Computed values

Calculations on the (100) face of cubic HfPdF6 [Fm-3m, no. 225] (top layer F, then PdHfF4) with DFT-r2SCAN yield an E − E_VBM of occupied surface states of 0.10 eV, an offset of the empty surface band minimum below the bulk CBM of 0.97 eV and a half the trace of the surface stress tensor (tensile positive) of 0.5 N/m.
With DFT-HSE06, we obtain for a sulfur interstitial in 15R-zinc sulphide a charge-state transition level (1+/0) referenced to the VBM of 0.61 eV, a charge-state transition level (1+/0) under the CBM of 2.82 eV, a charge-state transition level (0/2-) referenced to the VBM of 3.10 eV and a charge-state transition level (0/2-) under the CBM of 0.32 eV.
With r2SCAN with HSE06 band edges, we obtain for interstitial H in Mg3BiN [Pm-3m] (in the growth that favours it most) a formation energy with the Fermi level at midgap of 1.43 eV.
With DFT-HSE06, we obtain for diffusion of silicon-site sulfur via silicon vacancies in 4H-silicon carbide (q=-2) an energy barrier for migration within the (0 0 1) plane of 4.64 eV and a maximum saddle-point energy of jumps in which the solute moves of 4.21 eV.
Calculations on the (010) face of orthorhombic AlTi3N [Cmcm, no. 63] (top layer half a plane of Al, then 2 Ti) with DFT-r2SCAN yield a specific surface energy of 2.32 J m⁻².
With DFT-r2SCAN, we obtain for the (010) face of triclinic AlGaMn4 [P-1, no. 2] (top layer Ga, then Mn and, on the other side, top layer Mn, then Mn and Al) a mean surface energy γ of 1.76 J m⁻² and a mean tensile surface stress τ (in-plane average) of 1.1 N/m.
With DFT-r2SCAN, we obtain for the (0001) face of hexagonal Sr3BO3P [P63/mmc, no. 194] (top layer half a plane of P, then Sr) an outward relaxation of surface P atoms relative to the slab center of -0.29 angstrom.
With r2SCAN+rVV10, we obtain for the (001) face of monoclinic C13H14Cl2N2Pb [P21/m, no. 11] (top layer Cl, then 2 H) a cleavage energy E_cl of 17.3 meV/Å^2, an E − E_VBM of occupied surface states of 0.23 eV and a half the trace of the surface stress tensor (tensile positive) of 0.0 N/m.
Calculations on cubic spinel zinc gallate with DFT-r2SCAN yield an E above hull of 0.0 meV per atom, a cohesive energy of 4.66 eV atom⁻¹ and a density ρ of 6.18 g/cc. As measured, ZnGa2O4 (Fd-3m) has a density of 6.1544 g/cm³.
Calculations on Si on Al's site in GaAl3N4 [P-43m] with DFT-HSE06 yield a charge-state transition level (1+/0) referenced to the VBM of 4.53 eV and a charge-state transition level (1+/0) under the CBM of 0.10 eV.
With r2SCAN+rVV10 with HSE06 band edges, we obtain for tellurium-site bromine in pyrite-type magnesium ditelluride [Pa-3, no. 205] a PL band width W(300 K) for hole capture by the -1 state of 0.30 eV.
Calculations on the (0001) surface of BaGeTeO6 [P-6c2] (ending in half a plane of Ba over 3 O) with DFT-r2SCAN yield an outward relaxation of surface Ba atoms relative to the slab center of -0.43 angstrom.
With DFT-HSE06, we obtain for interstitial H in Ta2Sb2S7 [Imm2] (remark: further charges may be stable) a charge-state transition level (1+/1-) referenced to the VBM of 0.62 eV and a charge-state transition level (1+/1-) under the CBM of 0.03 eV.
With r2SCAN+rVV10 with HSE06 band edges, we obtain for N on Te's site in KNaTe [Pnma] a 0–0 transition energy for hole capture starting from charge state -1 of 2.16 eV, a Franck–Condon shift for hole capture at charge -1 of 0.54 eV, a ⟨ħω⟩ (h⁺ capture, initial q = -1) of 22 meV, a lower bound to the Huang-Rhys S factor for hole capture at a centre in charge state -1 of 24.6, a classical barrier for nonradiative hole capture in charge state -1 of 1.22 eV and a photoluminescence peak energy for radiative recombination of a valence-band hole with the defect in charge state -1 of 1.62 eV.
Calculations on a vacant titanium site in monoclinic SnPt2Ti2Si [Pm, no. 6] (site 1b at 0.63 0.5 0.88) with r2SCAN with HSE06 band edges yield a 0–0 transition energy for hole capture starting from charge state -4 of 0.77 eV, a Franck–Condon shift for hole capture at charge -4 of 0.03 eV, a photoluminescence peak energy for radiative recombination of a valence-band hole with the defect in charge state -4 of 0.73 eV and a PL band width W(300 K) for hole capture by the -4 state of 0.10 eV.
With r2SCAN with HSE06 band edges, we obtain for a vacant oxygen site in rhombohedral PtZnBa3O6 [R-3c, no. 167] (in the growth that favours it most) (remark: further charges may be stable) a ΔE_f(q = +2) with the Fermi energy at the VBM of -0.38 eV, a ΔE_f(q = +1) with the Fermi energy at the VBM of 0.15 eV and a ΔE_f(q = 0) with the Fermi energy at the VBM of 1.51 eV.
With DFT-r2SCAN, we obtain for the (100) surface of MgPd3Al2 [P4/mmm] (ending in MgAl2 over 3 Pd and, on the other side, ending in 3 Pd over MgAl2) a mean surface energy γ of 1.85 J m⁻² and a mean tensile surface stress τ (in-plane average) of 1.5 N/m.
With r2SCAN with HSE06 band edges, we obtain for arsenic-site carbon in chalcopyrite zinc germanium arsenide (in the growth that favours it most) a formation energy with the Fermi level at midgap of 2.04 eV.
With DFT-r2SCAN, we obtain for the B–Mg antisite pair in tetragonal magnesium boron nitride [P4/mmm, no. 123] (charge: 0) (remark: ends as another defect, in which an exchanged atom lies far from the site that it was given) an energy required to interchange two atoms on nearby lattice sites of 2.96 eV.
Calculations on a hydrogen interstitial in orthorhombic Mg2OSe [Pmmn, no. 59] with DFT-HSE06 yield a charge-state transition level (1+/1-) referenced to the VBM of 2.22 eV and a charge-state transition level (1+/1-) under the CBM of 1.35 eV.
Calculations on the (001) surface of ZnSiSb2 [I-42d] (ending in half a plane of Sb over ZnSi, from the bulk band edges) with DFT-HSE06 yield an IP of 5.00 eV.
With DFT-r2SCAN, we obtain for the (100) face of tetragonal Pd6CrMg [P4/mmm, no. 123] (top layer MgCrPd2, then 4 Pd and, on the other side, top layer 4 Pd, then MgCrPd2) a mean surface energy γ of 1.68 J m⁻² and a mean tensile surface stress τ (in-plane average) of 1.9 N/m.
With r2SCAN+rVV10 with HSE06 band edges, we obtain for Se vacancy in MgHg4Se5 [I-4m2] (site 2c at 0 0.5 0.25, in the growth that favours it most) a formation energy with the Fermi level at midgap of 0.24 eV.
With DFT-r2SCAN, we obtain for a neutral vacant oxygen site in rhombohedral lithium niobate [R3c, no. 161] (O-rich) a defect formation energy (no ionic relaxation) of 6.63 eV and a change in net magnetisation of 0.0 Bohr magnetons.